DFT (PBEsol) gives MgScRuCu in F-43m a volume of 15.4 Å³ per atom. r2SCAN meta-GGA gives Ba3Sr3S2Se4 in C2 a calculated band gap of 2.49 eV. r2SCAN meta-GGA gives KSrHf2O6 in P4/mmm a calculated band gap of 0.00 eV. HSE12s gives TiNiCuAl in F-43m (under biaxial strain of +1% in the (001) plane) (remark: without LO-TO splitting) a highest zone-center phonon of 318 cm⁻¹. r²SCAN+D3(BJ) gives Cu2TiSnO6 in Pmm2 (remark: not the ground state) a lowest optical phonon at the zone centre (negative if imaginary) of -92.74 cm⁻¹. DFT (PBEsol) gives RbK2H2F in I4/mmm (+1.5% biaxial strain in the (001) plane, other dimensions held) a lowest optical phonon at the zone centre (negative if imaginary) of 61.66 cm⁻¹, a mean electronic relative permittivity of 2.576, a long-wavelength refractive index (mean over directions) of 1.605 and a birefringence (extraordinary less ordinary index) of 0.002. optPBE-vdW predicts that Rb2Mg2AsSb in P4mm has an elastic Debye temperature of 211.2 K. r2SCAN meta-GGA gives GeSe2 in Pa-3 a volume of 25.3 Å³ per atom. r2SCAN meta-GGA predicts that Zr6NiGa2 in P-62m has a density of 6.893 g/cm³, a mean distance to the nearest neighbour of 2.779 Å, a lattice constant a of 7.820 Å, a lattice constant c of 3.391 Å and a mean distance from Ga to its 11 nearest neighbours of 3.020 Å. HISS predicts that BaSrCa2Zn2Te6 in Amm2 has a volume of 32.9 Å³ per atom. HISS gives CoNi3Si8 in Pm-3m (-2.25% uniaxial strain along [110], other dimensions held) a density of states within about 0.4 eV of the Fermi level of 0.089 states/eV per atom. DFT (PBEsol) predicts that ordered SrSe0.25Te0.75 in Cmmm has a lowest optical phonon at the zone centre (negative if imaginary) of 50.53 cm⁻¹, a mean electronic relative permittivity of 6.052 and a long-wavelength refractive index (mean over directions) of 2.460. DFT (PBEsol) gives Tl3VSe4 in I-43m a lowest optical phonon at the zone centre (negative if imaginary) of 29.82 cm⁻¹. r²SCAN-L gives AuIn in I4_1/amd a calculated band gap of 0.00 eV. Measurements on AuIn (phase not stated) find a band gap of 0 eV (a metal, no gap). PET-OMat-S (machine-learned potential) predicts that Ta4InGeN2 in P-6m2 has a formation energy of -0.53 eV per atom. r2SCAN meta-GGA predicts that lithium selenogallate in I-42d has a lowest optical phonon at the zone centre (negative if imaginary) of 76.12 cm⁻¹. HSE06 hybrid DFT gives Cd2SiO4 in Fddd a calculated band gap of 3.21 eV. DFT (PBEsol) predicts that Mg4CuAg in P4/mmm has a resistivity from phonons at 300 K (in the basal plane) of 4.582 μΩ cm, a resistivity from phonons at 300 K (along c) of 5.173 μΩ cm, an electron-phonon coupling constant λ of 0.227 and an electrons' mean free path at 300 K of 23.98 nm. optB88-vdW gives CaSn3Se4 in Pm-3m a highest zone-centre vibration of the computed cell of 155.1 cm⁻¹. DFT-LDA gives AuInS2 in R-3m a lowest optical phonon at the zone centre (negative if imaginary) of 62.83 cm⁻¹. evGW@r²SCAN gives ordered K2Se0.5Te0.5 in P4/mmm a calculated band gap of 4.39 eV. r²SCAN+D3(BJ) predicts that HfZrTiS6 in Cm has a mean distance from S to its 3 nearest neighbours of 2.509 Å. DFT-LDA gives CaBe2As2 in P-3m1 a volume of 16.8 Å³ per atom. r2SCAN meta-GGA predicts that ordered In0.2Al0.8P in Imm2 (remark: without LO-TO splitting) has a highest zone-center phonon of 451 cm⁻¹. HSE06 hybrid DFT predicts that RbVOBr4 in C2 has a bulk modulus of 4 GPa. MACE-MPA-0 (machine-learned potential) predicts that BaLuTe2 in P4/mmm has a bulk modulus of 40 GPa. DFT-LDA predicts that AlSnO3 in P-31m has an electron effective mass of 0.35 electron masses. PET-OMAD-S (machine-learned potential) predicts that TiV2WN4 in P3m1 has a lowest optical phonon at the zone centre (negative if imaginary) of 125.5 cm⁻¹. HSE06 hybrid DFT predicts that CuZnAl4 in I4_1/amd has a density of states within about 0.4 eV of the Fermi level of 0.224 states/eV per atom. HSE06 hybrid DFT gives HfNbPtSe6 in P3m1 (remark: doubtful: it includes the strain energy of another functional's geometry) a formation energy of -0.96 eV per atom. HSEsol gives Ti3Pt4 in I4/mmm (uniaxial strain ∥ [100]: +0.8%) a density of states within about 0.2 eV of the Fermi level of 0.488 states/eV per atom, an energy relative to the unstrained cell of 0.338 meV/atom and a uniaxial stress, positive in tension of 0.904 GPa. DFT (PBEsol) gives CsLiZnSe2 in I-4m2 a lowest optical phonon at the zone centre (negative if imaginary) of 59.16 cm⁻¹, a mean electronic relative permittivity of 5.391 and a long-wavelength refractive index (mean over directions) of 2.322.